DFT results

Q: What does r2SCAN+rVV10 give for BrRhTe (P3m1, No. 156)?
A: The E_f is -0.63 eV/atom.